Crystal  System  Theory  Remark  Result
polar orthorhombic (Pca21) ZrO2 with Te on 12.5% of the cation sites  stress-free, one quasi-random Zr28Te4O64 cell, lowest unconstrained path found for polarization reversal in 32 formula units  HSE06 on r2SCAN+rVV10 geometries  not checked against measurements  energy barrier to polarisation reversal, ΔE_b 54.7 meV per formula unit
polar Pca2₁ phase of HfO2 with 6.25 cat.% Nb and N on 3.12% of anion sites  stress-free, one quasi-random Hf30Nb2O62N2 cell, uniform polarization reversal through the tetragonal structure  GGA-PBEsol  not checked against measurements; the tetragonal structure is distorted  energy barrier to polarisation reversal, ΔE_b 73.5 meV per formula unit; ΔE between final and initial polarization states, E_final − E_initial, with dopants kept on their original sites -3.0 meV per formula unit; P_s along c (ΔP/2) 54.1 μC cm⁻²
polar orthorhombic (Pca21) HfO2 with Mg on 6.25% of the cation sites and compensating vacancies on 3.12% of the O sites  stress-free, one quasi-random Hf30Mg2O62 cell, uniform polarization reversal through the tetragonal structure  DFT-LDA  not checked against measurements; the tetragonal structure is distorted  energy barrier to polarisation reversal, ΔE_b 42.6 meV per formula unit; ΔE between final and initial polarization states, E_final − E_initial, with dopants kept on their original sites 3.5 meV per formula unit; P_s along c (ΔP/2) 48.9 μC cm⁻²
polar Pca2₁ Hf0.5Zr0.5O2 containing Ca on 3.12% of cation sites together with compensating O-site vacancies on 1.56% of O sites  (111) film at 0% biaxial strain, one quasi-random Zr16Hf15CaO63 cell, uniform polarization reversal with the polar and spacer layers swapping roles  r2SCAN meta-GGA  not checked against measurements  energy barrier to polarisation reversal, ΔE_b 54.0 meV per formula unit; ΔE between final and initial polarization states, E_final − E_initial, with dopants kept on their original sites 16.4 meV per formula unit; P_s along c (ΔP/2) 47.6 μC cm⁻²
Al0.67Sc0.33N (wurtzite), Ca content 4.17% and Si content 4.17% of cation sites  stress-free, one quasi-random Al28Sc16Si2Ca2N48 cell, lowest unconstrained path found for polarization reversal in 48 formula units  GGA-PBEsol  not checked against measurements  energy barrier to polarisation reversal, ΔE_b 56.3 meV per formula unit
polar Pca2₁ ZrO2 containing Ba on 3.12% of cation sites together with compensating O-site vacancies on 1.56% of O sites  (001) film at 0% biaxial strain, one quasi-random Zr31BaO63 cell, uniform polarization reversal with oxygen crossing the cation planes, through Pbcm  GGA-PBEsol  not checked against measurements  energy barrier to polarisation reversal, ΔE_b 131.7 meV per formula unit; ΔE between final and initial polarization states, E_final − E_initial, with dopants kept on their original sites -0.1 meV per formula unit; P_s along c (ΔP/2) 63.4 μC cm⁻²
polar orthorhombic (Pca21) Hf0.5Zr0.5O2 with Ca on 6.25% of the cation sites and W on 6.25% of the cation sites  stress-free, one quasi-random Hf14Zr14Ca2W2O64 cell, uniform polarization reversal through the tetragonal structure  r2SCAN meta-GGA  not checked against measurements  energy barrier to polarisation reversal, ΔE_b 30.3 meV per formula unit; ΔE between final and initial polarization states, E_final − E_initial, with dopants kept on their original sites -9.4 meV per formula unit; P_s along c (ΔP/2) 50.2 μC cm⁻²
wurtzite GaN in which Zn replaces 12.5% of the cations and 4.17% of the N sites are left vacant for charge compensation  stress-free, one quasi-random Ga42Zn6N46 cell, uniform polarization reversal through the layered hexagonal structure  r2SCAN meta-GGA  not checked against measurements  energy barrier to polarisation reversal, ΔE_b 418.2 meV per formula unit; ΔE between final and initial polarization states, E_final − E_initial, with dopants kept on their original sites 17.9 meV per formula unit
polar Pca2₁ Hf0.5Zr0.5O2 containing Sc on 6.25% of cation sites together with compensating O-site vacancies on 1.56% of O sites  (001) film at -2% biaxial strain, one quasi-random Hf15Zr15Sc2O63 cell, lowest unconstrained path found for polarization reversal in 32 formula units  HSE06 on r2SCAN+rVV10 geometries  not checked against measurements; the path passes a structure below both polar states  energy barrier to polarisation reversal, ΔE_b 30.7 meV per formula unit
polar Pca2₁ ZrO2 containing In on 6.25% of cation sites together with compensating O-site vacancies on 1.56% of O sites  stress-free, one quasi-random Zr30In2O63 cell, lowest unconstrained path found for polarization reversal in 32 formula units  r2SCAN meta-GGA  not checked against measurements  energy barrier to polarisation reversal, ΔE_b 29.3 meV per formula unit
polar Pca2₁ HfO2 containing Pb on 9.38% of cation sites together with compensating O-site vacancies on 4.69% of O sites  stress-free, one quasi-random Hf29Pb3O61 cell, uniform polarization reversal with the polar and spacer layers swapping roles  r2SCAN+rVV10  not checked against measurements  energy barrier to polarisation reversal, ΔE_b 68.5 meV per formula unit; ΔE between final and initial polarization states, E_final − E_initial, with dopants kept on their original sites 53.3 meV per formula unit; P_s along c (ΔP/2) 43.1 μC cm⁻²
wurtzite AlN with Cr on 33.3% of the cation sites  stress-free, one quasi-random Al32Cr16N48 cell, lowest unconstrained path found for polarization reversal in 48 formula units  DFT-LDA  not checked against measurements; a structure has almost no gap, so the k-mesh may be too coarse; the saddle is unconfirmed; an electronic state is unsure  energy barrier to polarisation reversal, ΔE_b 78.1 meV per formula unit
wurtzite ZnO containing 50 at.% magnesium relative to total cations  (0001) film at +3% biaxial strain, one quasi-random Zn24Mg24O48 cell, lowest unconstrained path found for polarization reversal in 48 formula units  HSE06 on r2SCAN+rVV10 geometries  not checked against measurements; its saddle is one of uniform reversal  energy barrier to polarisation reversal, ΔE_b 56.2 meV per formula unit
Pca2₁ ZrO2 with Ga on 6.25% and Nb on 6.25% of the cation sites  stress-free, one quasi-random Zr28Ga2Nb2O64 cell, uniform polarization reversal with oxygen crossing the cation planes, through Pbcm  GGA-PBEsol  not checked against measurements  energy barrier to polarisation reversal, ΔE_b 123.6 meV per formula unit; ΔE between final and initial polarization states, E_final − E_initial, with dopants kept on their original sites 3.9 meV per formula unit; P_s along c (ΔP/2) 72.1 μC cm⁻²
polar Pca2₁ Hf0.5Zr0.5O2 containing Gd on 6.25% of cation sites together with compensating O-site vacancies on 1.56% of O sites  (001) film at +3% biaxial strain, one quasi-random Hf15Zr15Gd2O63 cell, uniform polarization reversal with oxygen crossing the cation planes, through Pbcm  HSE06 on r2SCAN+rVV10 geometries  not checked against measurements  energy barrier to polarisation reversal, ΔE_b 196.2 meV per formula unit
wurtzite GaN containing 33.3 at.% yttrium relative to total cations  (0001) film at -1% biaxial strain, one quasi-random Ga32Y16N48 cell, uniform polarization reversal through the layered hexagonal structure  r2SCAN+rVV10  not checked against measurements  energy barrier to polarisation reversal, ΔE_b 368.0 meV per formula unit; ΔE between final and initial polarization states, E_final − E_initial, with dopants kept on their original sites 0.7 meV per formula unit
polar orthorhombic (Pca21) ZrO2 with Sc on 6.25% of the cation sites and F on 3.12% of the anion sites  stress-free, one quasi-random Zr30Sc2O62F2 cell, uniform polarization reversal through the tetragonal structure  DFT-LDA  not checked against measurements  energy barrier to polarisation reversal, ΔE_b 41.3 meV per formula unit; ΔE between final and initial polarization states, E_final − E_initial, with dopants kept on their original sites 6.6 meV per formula unit; P_s along c (ΔP/2) 53.4 μC cm⁻²
wurtzite Al0.67Sc0.33N containing 2.08 at.% indium relative to total cations  stress-free, one quasi-random Al31Sc16InN48 cell, lowest unconstrained path found for polarization reversal in 48 formula units  HSE06 on r2SCAN+rVV10 geometries  not checked against measurements  energy barrier to polarisation reversal, ΔE_b 66.3 meV per formula unit
Y,Ce-codoped polar orthorhombic (Pca2_1) ZrO2 with Y on 6.25% and Ce on 3.12% of the cation sites and compensating vacancies on 1.56% of the O sites  stress-free, one quasi-random Zr29Y2CeO63 cell, uniform polarization reversal with oxygen crossing the cation planes, through Pbcm  HSE06 on r2SCAN+rVV10 geometries  not checked against measurements  energy barrier to polarisation reversal, ΔE_b 161.6 meV per formula unit
polar Pca2₁ HfO2 containing Sr on 3.12% of cation sites together with compensating O-site vacancies on 1.56% of O sites  (001) film at 0% biaxial strain, one quasi-random Hf31SrO63 cell, uniform polarization reversal with the polar and spacer layers swapping roles  DFT-LDA  not checked against measurements  energy barrier to polarisation reversal, ΔE_b 70.8 meV per formula unit; ΔE between final and initial polarization states, E_final − E_initial, with dopants kept on their original sites 23.2 meV per formula unit; P_s along c (ΔP/2) 52.4 μC cm⁻²
Pca2₁ HfO2 with La on 6.25% and Mo on 3.12% of the cation sites  stress-free, one quasi-random Hf29La2MoO64 cell, uniform polarization reversal with the polar and spacer layers swapping roles  GGA-PBEsol  not checked against measurements; another path to the same state is lower  energy barrier to polarisation reversal, ΔE_b 73.4 meV per formula unit
polar orthorhombic (Pca21) Hf0.5Zr0.5O2 with Ti on 6.25% of the cation sites  (001) film at 0% biaxial strain, one quasi-random Hf15Zr15Ti2O64 cell, lowest unconstrained path found for polarization reversal in 32 formula units  DFT-LDA  not checked against measurements  energy barrier to polarisation reversal, ΔE_b 31.9 meV per formula unit
Pca2₁ HfO2 with In on 12.5% and Nb on 12.5% of the cation sites  stress-free, one quasi-random Hf24In4Nb4O64 cell, uniform polarization reversal with the polar and spacer layers swapping roles  HSE06 on r2SCAN+rVV10 geometries  not checked against measurements; may be too low, as this method's own top may lie elsewhere  energy barrier to polarisation reversal, ΔE_b 16.8 meV per formula unit
wurtzite AlN with Zn on 4.17% of the cation sites and Hf on 4.17% of the cation sites  stress-free, one quasi-random Al44Zn2Hf2N48 cell, uniform polarization reversal through the layered hexagonal structure  r2SCAN+rVV10  not checked against measurements  energy barrier to polarisation reversal, ΔE_b 207.9 meV per formula unit; ΔE between final and initial polarization states, E_final − E_initial, with dopants kept on their original sites 3.0 meV per formula unit; P_s along c (ΔP/2) 131.5 μC cm⁻²
wurtzite Al0.75Sc0.25N containing 8.33 at.% gallium relative to total cations  (0001) film at +3% biaxial strain, one quasi-random Al32Sc12Ga4N48 cell, uniform polarization reversal through the layered hexagonal structure  HSE06 on r2SCAN+rVV10 geometries  not checked against measurements  energy barrier to polarisation reversal, ΔE_b 127.8 meV per formula unit
Hf0.5Zr0.5O2 in the polar orthorhombic Pca2_1 structure with W replacing 6.25% of the cations and 3.12% of the cation sites left empty for charge compensation  stress-free, one quasi-random Zr15Hf14W2O64 cell, uniform polarization reversal with oxygen crossing the cation planes, through Pbcm  r2SCAN+rVV10  not checked against measurements  energy barrier to polarisation reversal, ΔE_b 143.6 meV per formula unit; ΔE between final and initial polarization states, E_final − E_initial, with dopants kept on their original sites 3.6 meV per formula unit; P_s along c (ΔP/2) 67.2 μC cm⁻²
wurtzite-structure GaN with 6.25% anion-site occupancy by oxygen and 2.08% charge-compensating metal-site vacancies  stress-free, Ga47N45O3 cell, uniform polarization reversal through the layered hexagonal structure  DFT-LDA  not checked against measurements  energy barrier to polarisation reversal, ΔE_b 446.1 meV per formula unit; ΔE between final and initial polarization states, E_final − E_initial, with dopants kept on their original sites 0.0 meV per formula unit
polar Pca2₁ HfO2 containing Mg on 3.12% of cation sites together with compensating O-site vacancies on 1.56% of O sites  (001) film at -1% biaxial strain, one quasi-random Hf31MgO63 cell, uniform polarization reversal with the polar and spacer layers swapping roles  r2SCAN meta-GGA  not checked against measurements  energy barrier to polarisation reversal, ΔE_b 78.1 meV per formula unit; ΔE between final and initial polarization states, E_final − E_initial, with dopants kept on their original sites 20.8 meV per formula unit; P_s along c (ΔP/2) 52.4 μC cm⁻²
polar orthorhombic (Pca21) HfO2 with Se on 6.25% of the anion sites  stress-free, Hf32O60Se4 cell, lowest unconstrained path found for polarization reversal in 32 formula units  r2SCAN meta-GGA  not checked against measurements; the path passes a structure below both polar states  energy barrier to polarisation reversal, ΔE_b 5.8 meV per formula unit
wurtzite AlN containing 41.7 at.% scandium relative to total cations  (0001) film at -1% biaxial strain, one quasi-random Al28Sc20N48 cell, lowest unconstrained path found for polarization reversal in 48 formula units  HSE06 on r2SCAN+rVV10 geometries  not checked against measurements  energy barrier to polarisation reversal, ΔE_b 57.3 meV per formula unit
Pca2₁ Hf0.5Zr0.5O2 with Ga on 12.5% and Ta on 12.5% of the cation sites  stress-free, one quasi-random Hf12Zr12Ga4Ta4O64 cell, uniform polarization reversal with the polar and spacer layers swapping roles  HSE06 on r2SCAN+rVV10 geometries  not checked against measurements; may be too low, as this method's own top may lie elsewhere; another path to the same state is lower  energy barrier to polarisation reversal, ΔE_b 3.0 meV per formula unit
wurtzite ZnO containing 41.7 at.% cadmium relative to total cations  stress-free, one quasi-random Zn28Cd20O48 cell, uniform polarization reversal through the layered hexagonal structure  r2SCAN+rVV10  not checked against measurements  energy barrier to polarisation reversal, ΔE_b 73.1 meV per formula unit; ΔE between final and initial polarization states, E_final − E_initial, with dopants kept on their original sites -1.4 meV per formula unit; P_s along c (ΔP/2) 75.9 μC cm⁻²